Computed values

| crystal | space group | method | result |
|---|---|---|---|
| Al₃Ba | Cmcm, No. 63 | r2SCAN | calculated density 3.45 g/cm³; energy relative to the most stable decomposition products 28 meV per atom; cohesive energy per atom 3.46 eV per atom; density of states at the Fermi energy 0.40 per eV per atom |
| ThNH | R-3m, No. 166 | r2SCANh | calculated VBM–CBM gap 2.66 eV |
| WTa₂CsSi₆N₁₂ | P-62m, No. 189 | r2SCAN | calculated density 5.93 g/cm³; energy relative to the most stable decomposition products 8 meV per atom; cohesive energy per atom 6.18 eV per atom; density of states at the Fermi energy 0.11 per eV per atom |
| CdSe₂ | Pbca, No. 61 | r2SCAN+rVV10 | magnetic moment per atom 0.00 μ_B/atom |